DFT results

Task: estimate the ωB97M-V without VV10//ωB97X-D3(BJ) result for gaseous W(CO)4(PF3) (name: tetracarbonyl(trifluorophosphine)tungsten).
Answer: permanent dipole moment 2.95 D